compound; space group; case; experiment; functional; remark; result
ilmenite KSbO3; -; Ca on the K site (Ca_K), on 1 of 8 sublattice sites; -; r2SCAN; -; "theoretical widest DOS gap near the Fermi level E_F 3.268 eV; theoretical occupied-unoccupied gap 0.000 eV"
cassiterite (SnO2); -; neutral Li in an interstitial position (Li_i), 24-atom supercell; SnO2 (P42/mnm): band gap 3.7 eV (n-type); PBE+D3(BJ); -; "theoretical widest DOS gap near the Fermi level E_F 0.750 eV; theoretical occupied-unoccupied gap 0.000 eV"
AlAs; I-4m2, No. 119; with +1.5% equibiaxial strain applied parallel to (001); unstrained AlAs (F-43m): band gap 2.2 eV (0 K); PBE0; -; "theoretical widest DOS gap near the Fermi level E_F 2.665 eV; theoretical occupied-unoccupied gap 2.665 eV"
Ba2AlTaO6; Fm-3m, No. 225; neutral Ba vacancy (V_Ba), 40-atom supercell; -; HSE06+D3(BJ)-ATM; doubtful: the moment doesn't fit the electron count, so bands are partly filled on this k-mesh; "theoretical widest DOS gap near the Fermi level E_F 5.093 eV; theoretical occupied-unoccupied gap 0.000 eV; net magnetic moment of the simulation cell (spin only) 1 Bohr magnetons; maximum spin magnetic moment on a single atom 0.049 Bohr magnetons"